Calculated properties

DFT-r2SCAN run on NaCa2SbTe4 (Cm) finished: heat of formation = -1.20 eV/atom